First-principles data

PBEsol gives EuGe$_{2}$Zn$_{2}$ (I4/mmm) a volume of 18.8 Å³/atom.
PBEsol+DMFT gives a CoO$_{6}$Sr$_{2}$Tc(100) slab (I4/m) (5.5 Å film) (remark: not the ground state) a computed band gap of 0.33 eV.
PET-OMat-S (machine-learned potential) gives the (010) surface of RuIr2Co (Cm) (4.0 Å film) a surface energy of 2.77 J/m2.
BEEF-vdW gives Sb replacing P in filled skutterudite P$_{12}$Ru$_{4}$Y (1 in 24) (remark: doubtful: it includes the strain energy of another functional's geometry) a substitution energy of 1.28 eV.
r2SCAN predicts that InSnO2 (C2/m) has a volume of 15.8 Å³/atom.
vdW-DF2 gives Ru replacing Co (site 3 of 5) in Co$_{5}$Fe$_{7}$NiPd (P4mm) (20% Ru) a density of states within about 0.4 eV of the Fermi level of 0.926 states/eV per atom, a spin polarisation near the Fermi level of -46.63 %, a net spin moment of the cell of 25.68 μB and a largest spin moment on one atom of 2.767 μB.
HSE06 predicts that V substituting for Mo (site 1 of 2) in Zn3Mo2O9 (P21/m) (1 in 4) (remark: doubtful: a label or description may not fit the structure that was computed) has a computed widest gap near the Fermi level of 3.896 eV.
r²SCAN+D3(BJ) predicts that PtPdS4 (C2/m) has a volume of 18.1 Å³/atom.
PBEsol predicts that As$_{4}$MoTa (P2/m) has a volume of 17.1 Å³/atom.
mBEEF predicts that a C$_{3}$Mg$_{2}$(100) slab (C2/m) (4.7 Å film) has a surface energy of 1.26 J/m2.
PBEsol gives a Ga$_{4}$Ge$_{2}$In$_{3}$(10$\bar{1}$0) slab (P$\bar{6}$2m) (12.5 Å film) a work function of 4.15 eV.
HSE06 predicts that neutral antisite W on the Si sublattice (site 1 of 2) in C$_{5}$Si$_{2}$Ti$_{2}$W (R3m) (40-atom cell, from the pure elements) (remark: doubtful: it includes the strain energy of another functional's geometry) has a defect formation energy of 1.65 eV.
MS1 predicts that Ge replacing Si (9-fold site) in Si$_{3}$Zr$_{5}$ (Fmmm) (1 in 12) has a density of states within about 0.4 eV of the Fermi level of 0.912 states/eV per atom.
HSE06 predicts that a neutral Ag vacancy in K4AgAuP2 (C2/m) (32-atom cell, from the pure elements) (remark: doubtful: it includes the strain energy of another functional's geometry) has a defect formation energy of 1.45 eV.
MACE-MPA-0 (machine-learned potential) gives AlGePSr$_{2}$ (P2$_{1}$/m) a shear modulus (Hill average) of 18.33 GPa, a Young's modulus (Hill average) of 47.00 GPa, a Poisson's ratio (Hill average) of 0.282, a longitudinal speed of sound in a polycrystal of 4.147 km/s, a transverse speed of sound in a polycrystal of 2.286 km/s and an elastic Debye temperature of 247.0 K.
r2SCAN predicts that Sn replacing Pd in L12 Pd$_{3}$V (1 in 24) (remark: not the ground state) has a largest spin moment on one atom of 1.923 μB.
PBEsol gives a Mg$_{3}$Rh$_{2}$RuSn$_{3}$(10$\bar{1}$0) slab (P$\bar{6}$2m) (19.5 Å film) a density of states within about 0.2 eV of the Fermi level of 0.515 states/eV per atom.
LDA+SOC gives a neutral Ga vacancy (6-fold site) in Mg2Ga3AlO8 (C2/m) (28-atom cell) a net spin moment of the cell of 3 μB, a largest spin moment on one atom of 0.472 μB and a largest orbital moment on one atom, in size of 0.003 μB.
PET-MAD-S 1.6 (machine-learned potential) predicts that a Cd$_{2}$S$_{5}$Zn$_{3}$(100) slab (C2) (13.2 Å film) has a surface energy of 0.91 J/m2.
WC predicts that a CuAu-type IrNb(101) slab (11.4 Å film) (remark: doubtful: the cells may differ in a second way, such as a distortion that only some of them made, so their differences needn't come from the stated change) has a density of states within about 0.2 eV of the Fermi level of 0.641 states/eV per atom.
HSE12 predicts that an AlCoTi(010) slab (Cmcm) (10.4 Å film) has a computed band gap of 0.00 eV.
PET-OMAD-S (machine-learned potential) gives Ca3Mg5C16 (Fmmm) a volume of 14.3 Å³/atom.
LDA gives ScAl2Si2 (P-3m1) (remark: doubtful: it includes the strain energy of another functional's geometry) an energy of formation of -0.33 eV/atom.
HSE06 predicts that LaP$_{2}$PdRh (P4/nmm) (remark: doubtful: it includes the strain energy of another functional's geometry) has an energy of formation of -1.32 eV/atom.
PBEsol gives BrEu$_{2}$H$_{3}$ (P$\bar{3}$m1) a volume of 15.6 Å³/atom.
r²SCAN+rVV10 predicts that neutral antisite Pd on the S sublattice (site 2 of 3) in Nb$_{2}$PdS$_{6}$ (C2/m) (27-atom cell) has a mean outward shift of the defect site's first shell of neighbours of 0.026 Å and a largest shift of a host atom of 0.165 Å.
optB86b-vdW gives Al$_{2}$GaIn$_{2}$Pt (P$\bar{4}$m2) a density of states within about 0.4 eV of the Fermi level of 0.309 states/eV per atom.
PET-OMat-S (machine-learned potential) predicts that a PtTa$_{8}$(100) slab (I4/mmm) (9.6 Å film) has a surface energy of 2.99 J/m2.
DD-r²SCANH gives CdMg$_{3}$Se$_{4}$ (P$\bar{4}$3m) a computed band gap of 3.75 eV.
HSE06 predicts that a neutral H interstitial in Sr2InAs2 (Cc) (30-atom cell, from the pure elements) (remark: doubtful: it includes the strain energy of another functional's geometry) has a defect formation energy of -0.36 eV.
PBEsol predicts that a (001)-oriented film of Al$_{2}$LaRh (about 11 Å thick (on the ordered crystal's own axes), with In for the outermost Al) has a density of states within about 0.2 eV of the Fermi level of 0.726 states/eV per atom.
SCAN+rVV10 gives a NbSn$_{2}$(100) slab (I4/mcm) (10.3 Å film) (remark: doubtful: it includes the strain energy of another functional's geometry) a surface energy of 1.84 J/m2.